Simulation summary

[r²SCAN+rVV10] Rb2CeAg2Se4 (C2/m): nearest-neighbour Ag–Se distance = 2.63 angstrom, nearest-neighbour Ce–Se distance = 2.87 angstrom, nearest-neighbour Rb–Se distance = 3.45 angstrom
[r2SCAN meta-GGA] SiO₂ (No. 15): nearest-neighbour Si–O distance = 1.60 angstrom
[r2SCAN meta-GGA] Co₅Ni (No. 12): nearest-neighbour spacing d(Co–Co) = 2.47 angstrom, nearest-neighbour Co–Ni distance = 2.47 angstrom
[r2SCAN meta-GGA] ordered NaIn₀.₅Ga₀.₅O₂ (No. 10): nearest-neighbour Ga–O distance = 2.03 angstrom, nearest-neighbour In–O distance = 2.17 angstrom, nearest-neighbour Na–O distance = 2.34 angstrom
[r2SCAN meta-GGA] Sr₂Mg₁₅Ag₂ (No. 166): nearest-neighbour spacing d(Ag–Ag) = 2.96 angstrom, nearest-neighbour spacing d(Mg–Mg) = 2.97 angstrom, nearest-neighbour Sr–Ag distance = 3.60 angstrom
[r2SCAN meta-GGA] Mg₆MnPt₅ (No. 71): nearest-neighbour Mg–Pt distance = 2.67 angstrom, nearest-neighbour Mn–Pt distance = 2.85 angstrom
[r²SCAN+U] Sm₅V₂O₁₂ (No. 12): nearest-neighbour V–O distance = 1.84 angstrom, nearest-neighbour Sm–O distance = 2.33 angstrom
[r2SCAN meta-GGA] MgNi₂In (No. 123): nearest-neighbour Mg–Ni distance = 2.66 angstrom, nearest-neighbour Ni–In distance = 2.66 angstrom
[r2SCAN meta-GGA] Rb₂Np(PO₄)₂ (No. 147): nearest-neighbour P–O distance = 1.51 angstrom, nearest-neighbour Np–O distance = 2.24 angstrom, nearest-neighbour Rb–O distance = 2.81 angstrom
[r2SCAN meta-GGA] Na₄Yb₂SiP₄ (No. 9): nearest-neighbour Si–P distance = 2.25 angstrom, nearest-neighbour Na–P distance = 2.78 angstrom, nearest-neighbour Yb–P distance = 2.85 angstrom
[r2SCAN meta-GGA] PdZn₂Al (No. 123): nearest-neighbour Pd–Al distance = 2.67 angstrom, nearest-neighbour spacing d(Zn–Zn) = 2.67 angstrom
[r2SCAN meta-GGA] AgCrZrS4 (P21/m): nearest-neighbour Cr–S distance = 2.39 angstrom, nearest-neighbour Zr–S distance = 2.54 angstrom, nearest-neighbour Ag–S distance = 2.59 angstrom
[r²SCAN+U] BiNi₂SbO₆ (No. 146): nearest-neighbour Sb–O distance = 1.99 angstrom, nearest-neighbour Ni–O distance = 2.03 angstrom, nearest-neighbour Bi–O distance = 2.26 angstrom
[r2SCAN meta-GGA] Eu₃Rh₄Pb₁₃ (No. 223): nearest-neighbour Rh–Pb distance = 2.76 angstrom, nearest-neighbour spacing d(Pb–Pb) = 3.15 angstrom, nearest-neighbour Eu–Pb distance = 3.53 angstrom
[r²SCAN+U] ordered Sr₀.₅Ca₀.₅CuF₄ (No. 82): nearest-neighbour Cu–F distance = 1.89 angstrom, nearest-neighbour Ca–F distance = 2.31 angstrom, nearest-neighbour Sr–F distance = 2.43 angstrom
[r²SCAN+rVV10] C₁₃H₁₀BrN₃O₃ (No. 2): nearest-neighbour H–N distance = 1.04 angstrom, nearest-neighbour C–H distance = 1.08 angstrom, nearest-neighbour C–O distance = 1.22 angstrom, nearest-neighbour C–N distance = 1.33 angstrom, nearest-neighbour spacing d(C–C) = 1.38 angstrom, nearest-neighbour C–Br distance = 1.88 angstrom